Within DFT (r2SCAN), neutral antisite As on the Ga sublattice (AsGa) (site 4 of 4) in InGa4NAs4 in Cm, #8 (supercell size: 30 atoms, reference: pure elements) (remark: doubtful) is found to have an energy of formation of 2.6 eV. Within r²SCAN+D3(BJ)-ATM, a neutral Br-site vacancy (VBr) (next to 1 In and 5 K) in K3InBr4 in I4/mmm, #139 (supercell size: 32 atoms, reference: pure elements) is found to have an energy of formation of 4.2 eV. A neutral Al-site vacancy (VAl) in Ba3Au4Al4 in I-42m, #121 (supercell size: 33 atoms, reference: pure elements) was studied in hybrid DFT (HSE06) (remark: doubtful: it includes the strain energy of another functional's geometry), where its energy of formation equals 0.6 eV. Neutral antisite As on the Ni sublattice (AsNi) (4-fold site) in La2PdNi3As4 in P-4m2, #115 (supercell size: 30 atoms, reference: pure elements) was studied in DFT-PBEsol, where its energy of formation equals 0.9 eV. A neutral O interstitial in InTaO4 in Pnc2 (24-atom cell, from the pure elements) was studied in MACE-MPA-0 (machine-learned potential), where its energy of formation equals 1.8 eV. A neutral As-site vacancy (VAs) (site 3 of 4) in InAl5P2As4 in Pm, #6 (supercell size: 24 atoms, reference: pure elements) was studied in DFT (LDA) (remark: doubtful: it includes the strain energy of another functional's geometry), where its energy of formation equals 3.3 eV. A neutral Rh-site vacancy (VRh) in RhPdCuAl in F-43m, #216 (supercell size: 32 atoms, reference: pure elements) was studied in PET-OMAD-S (machine-learned potential), where its energy of formation equals 1.4 eV. A neutral S-site vacancy (VS) (site 1 of 4) in NbMoS2Se2 in Pm, #6 (supercell size: 24 atoms, reference: pure elements) was studied in DFT (r2SCAN) (remark: doubtful: it includes the strain energy of another functional's geometry), where its energy of formation equals 3.5 eV. Within MACE-MPA-0 (machine-learned potential), a neutral Au-site vacancy (VAu) (site 1 of 2) in AuAsS4 in P-1, #2 (supercell size: 36 atoms, reference: pure elements) (remark: doubtful: it includes the strain energy of another functional's geometry) is found to have an energy of formation of 0.4 eV. Within DFT (LDA), a neutral Zn-on-Te antisite in ZnSb2Te in R3m (28-atom cell, from the pure elements) (remark: doubtful: it includes the strain energy of another functional's geometry) is found to have an energy of formation of 2.7 eV. Within DFT (r2SCAN), neutral N in an interstitial position (N_i) in HgSb2 in P-3m1, #164 (27-atom host supercell, Sb-rich regime) is found to have an energy of formation of 1.9 eV. Within optPBE-vdW, a neutral Al vacancy (site 3 of 4) in In3GaAl4N8 in Cm (32-atom cell, from the pure elements) (remark: doubtful: it includes the strain energy of another functional's geometry) is found to have an energy of formation of 8.7 eV.